DFT results

Task: estimate the DFT (PBE) result for the (112̄0) face of L11 PtPd (7.0 Å film).
Answer: surface energy σ 1.73 J m-2

Q: What does SevenNet-l3i5 (machine-learned potential) give for MgZn₅S₄Te₂ (P3m1)?
A: The c11 is 72.84 GPa, the c12 is 40.56 GPa, the c13 is 35.13 GPa, the c33 is 105.3 GPa and the c44 is -5.38 GPa.

Task: estimate the PET-OMAD-S (machine-learned potential) result for Pt4Tl2P3I3 (P3m1).
Answer: c44 21.94 GPa

Task: estimate the DFT-LDA result for a sheet of WSeTe (Pnnm) (1 layer).
Answer: mh* (harmonic average over directions) 0.452 m₀

Task: estimate the PBEsol+D3(BJ) result for ordered Sn₀.₅Ge₀.₅O₂ (Immm).
Answer: calculated energy band gap 0.66 eV

Q: What does DFT (PBE) give for an As substitutional on Si in ε-FeSi-type nickel monosilicide (1 in 16)?
A: The cell length a is 4.542 angstrom, the average distance from the impurity site to the 7 nearest atoms is 2.536 angstrom and the lattice volume change on a per-atom basis is 1.575 %.

Q: What does DFT (PBEsol) give for the (110) surface of α-CsCl (Pm-3m) (11.5 Å film)?
A: The mean nearest-neighbour distance is 3.475 angstrom, the film thickness (nucleus to nucleus) is 8.556 angstrom and the smallest interatomic separation is 3.471 angstrom.

Task: estimate the MACE-MPA-0+D3(BJ) (machine-learned potential) result for spinel cadmium indate.
Answer: isotropic shear modulus μ (Hill approximation) 43.85 GPa, Hill-averaged Young's modulus 118.5 GPa, c11 169.4 GPa, c12 115.1 GPa and c44 60.46 GPa